Calculated properties

| Crystal | Space group | Case | Theory | Remark | Result |
|---|---|---|---|---|---|
| KH3Cu2S2O10 | C2/m | - | HISS | - | calculated gap between filled and empty levels 5.050 eV; largest spin moment on one atom 0.824 μB |
| Ta2RuNiSi2 | R3m | neutral Vac_Ta (next to 1 Ni and 3 Ru), supercell of 24 atoms | DD-RSH-CAM | - | calculated gap between filled and empty levels 0.532 eV; net spin moment of the cell 1 μB; largest spin moment on one atom 1.041 μB |
| TaNbAsP | Cc | Pb_As (site 1 of 2), substituted fraction x = 1/8 | DFT (LDA) | - | calculated gap between filled and empty levels 0.000 eV |
| M-type gadolinium tantalate | C2/c | Se_Ta, substituted fraction x = 1/4 | DSH | - | calculated gap between filled and empty levels 3.137 eV; net spin moment of the cell 29 μB; largest spin moment on one atom 6.990 μB |
| Nb3Te5 | P1 | neutral Vac_Te (site 7 of 10), supercell of 32 atoms | DFT (r2SCAN) | - | calculated gap between filled and empty levels 0.000 eV |
| CaMgP | I4/mmm | neutral Vac_Mg, supercell of 30 atoms | DFT (r2SCAN) | - | calculated gap between filled and empty levels 0.000 eV |
| K2AgAs | Cmcm | Mn substituting for Ag, 25% Mn | hybrid DFT (HSE06) | - | calculated gap between filled and empty levels 0.696 eV; net spin moment of the cell 4 μB; largest spin moment on one atom 4.014 μB |
| HfTiSe4 | P-3m1 | Sc_Hf, substituted fraction x = 1/6 | HSE06+D3(BJ) | - | calculated gap between filled and empty levels 0.000 eV |
| SiSn | C2 | neutral Sn vacancy (site 3 of 3), 30-atom cell | hybrid DFT (HSE06) | - | calculated gap between filled and empty levels 0.000 eV |
| CsH4MnO2F4 | C2/c | - | DD-RSH-CAM | - | calculated gap between filled and empty levels 9.003 eV; largest spin moment on one atom 3.855 μB |
| hexagonal yttrium indium oxide | P6_3cm | P_O (site 3 of 4), substituted fraction x = 1/18 | v2-sregTM | - | calculated gap between filled and empty levels 0.371 eV |
| In3Al2Sb5 | Cm | neutral Sb vacancy (site 2 of 5), 30-atom cell | DFT (LDA) | - | calculated gap between filled and empty levels 0.000 eV |
| ReSTe | F-43m | Cu_Re, x_Cu = 25% | rev-vdW-DF2 | - | calculated gap between filled and empty levels 0.000 eV |
| Ga4NPAs2 | Amm2 | Te_As, substituted fraction x = 1/8 | hybrid DFT (HSE06) | - | calculated gap between filled and empty levels 0.000 eV |
| BaIn2Ir4Sn4 | I-42m | As substituting for Sn, 1 in 12 | r2SCAN+rVV10+SOC | - | calculated gap between filled and empty levels 0.000 eV |
| zincblende indium arsenide | F-43m | B_In, x_B = 12.5% | DFT (LDA) | - | calculated gap between filled and empty levels 0.000 eV |
| CdP2 | Pna21 | In substituting for Cd, 1 in 8 | r2SCAN+SOC | - | calculated gap between filled and empty levels 0.000 eV |
| SnGe5 | P63mc | neutral Ge vacancy (site 4 of 5), 48-atom cell | hybrid DFT (HSE06) | - | calculated gap between filled and empty levels 0.000 eV |
| layered hexagonal MgMoN2 | - | Zr_Mo, substituted fraction x = 1/8 | r2SCAN+D3(BJ) | - | calculated gap between filled and empty levels 0.000 eV |
| ScIn6GaN8 | C2/m | neutral Vac_N (site 3 of 4), supercell of 32 atoms | hybrid DFT (HSE06) | - | calculated gap between filled and empty levels 0.000 eV |
| CuI2O6 | P2_1 | - | HISS | - | calculated gap between filled and empty levels 4.512 eV; largest spin moment on one atom 0.816 μB |
| In2Ga3AlSb6 | Pm | neutral Sb_i, supercell of 24 atoms | DFT (LDA) | - | calculated gap between filled and empty levels 0.000 eV |
| SnGe7Si4 | Pm | neutral Sn interstitial, 24-atom cell | hybrid DFT (HSE06) | - | calculated gap between filled and empty levels 0.000 eV |
| K3NO3 | I4cm | Cl_O (6-fold site), substituted fraction x = 1/12 | hybrid DFT (HSE06) | - | calculated gap between filled and empty levels 0.000 eV; net spin moment of the cell 1 μB; largest spin moment on one atom 0.242 μB |
| Ba2AgO6I | R-3 | Br_I, substituted fraction x = 1/4 | DSH | - | calculated gap between filled and empty levels 2.598 eV |
| A15 V3As | - | Ti_V, substituted fraction x = 1/24 | DFT (r2SCAN) | - | calculated gap between filled and empty levels 0.000 eV |
| Mg3CdSn2O6 | Pm | Cu_Sn (4-fold site), substituted fraction x = 1/4 | AM05 | - | calculated gap between filled and empty levels 0.276 eV |
| La2ScFeO6 | P-1 | neutral O_i, supercell of 30 atoms | HISS | not the ground state | calculated gap between filled and empty levels 4.368 eV; net spin moment of the cell 15 μB; largest spin moment on one atom 4.214 μB |
| In7P6Sb | Cm | - | r2SCAN+rVV10 | - | calculated gap between filled and empty levels 0.000 eV |
| AsOF | P2_1 | neutral H_i, supercell of 36 atoms | HSE06+D3(BJ) | - | calculated gap between filled and empty levels 2.515 eV; net spin moment of the cell 1 μB; largest spin moment on one atom 0.228 μB |
| CrAsSe | Pca21 | neutral Cr-on-Se antisite, 24-atom cell | PBEsol+U | - | calculated gap between filled and empty levels 0.000 eV |
| orthorhombic CuGeO3 | Pmma | Bi substituting for Ge, 12.5% Bi | GW (G₀W₀@HSE06) | not the ground state | calculated gap between filled and empty levels 2.480 eV |